HSE (33% exact exchange) defect energies in mass action run on SnSe:Li (N_Li = 10^19.6 cm⁻³, T_growth = 450 °C, anion share = 1) finished: log10 of the holes per cm³ = 19.61, log10 of the compensating charge per cm³ = 15.45, supersaturation = 0.160 eV
r²SCAN+rVV10 run on rhombohedral BaGeO3 (barium metagermanate) [R-3, No. 148], (0001) surface plane finished: semilocal ionisation energy = 2.31 eV, semilocal electron affinity = -1.56 eV
HSE06, with the vacuum from r²SCAN+rVV10 run on tetragonal LuOAt [P4/nmm, No. 129], (001) surface plane finished: ionisation energy by HSE06 at the most stable face = 5.78 eV, electron affinity by HSE06 = 2.43 eV
DFT (r2SCAN) run on rhombohedral Nd4Ti3O12 [R-3, No. 148] finished: volume = 11.9 Å³ per atom